{"formula": "NaCrSe2", "sg": "C2/m", "xc": "GGA-PBE", "remark": "not the ground state", "m_h* (harmonic average over directions) [mₑ]": 0.499, "highest spin moment of any atom [Bohr magnetons]": 2.813, "experimental value": "NaCrSe2 (R-3m): ordered moment 2.3 μB (for Cr, neutron diffraction)"}
{"formula": "α-quartz GeO₂", "sg": "P3₂21, no. 154", "case": "-2% (10-10) biaxial strain", "xc": "GGA-PBE", "remark": "doubtful", "m_h* (harmonic average over directions) [mₑ]": 5.210}
{"formula": "Ga2AlPAs2", "sg": "Pm", "case": "+1% biaxial strain in the (001) plane", "xc": "GGA-PBEsol", "m_h* (harmonic average over directions) [mₑ]": 0.155, "E_strain [meV per atom]": 2.325, "mean in-plane stress (negative in compression) [GPa]": 1.704}
{"formula": "BaZrO₃", "sg": "I4/mcm, no. 140", "case": "uniaxial strain ε = -1.5% along [001]", "xc": "r2SCAN meta-GGA", "remark": "doubtful", "m_h* (harmonic average over directions) [mₑ]": 1.296}
{"formula": "ZrGeSi₂O₈", "sg": "C2/m, no. 12", "case": "+1.6% (001) biaxial strain", "xc": "GGA-PBEsol", "m_h* (harmonic average over directions) [mₑ]": 1.526, "E_strain [meV per atom]": 5.844, "mean in-plane stress (negative in compression) [GPa]": 6.280}
{"formula": "Ga₂AlBAs₄", "sg": "Pmm2, no. 25", "xc": "DFT-LDA", "remark": "doubtful", "m_h* (harmonic average over directions) [mₑ]": 0.762}
{"formula": "ZrGeSiO₆", "sg": "P2, no. 3", "case": "under 10 GPa", "xc": "GLLB-SC", "remark": "doubtful", "m_h* (harmonic average over directions) [mₑ]": 3.676}
{"formula": "ordered PbS₀.₂₅Se₀.₅Te₀.₂₅", "sg": "Cm, no. 8", "case": "-0.75% (100) biaxial strain", "xc": "GGA-PBEsol", "remark": "doubtful: the gap is so narrow that the bands may be inverted", "m_h* (harmonic average over directions) [mₑ]": 0.102}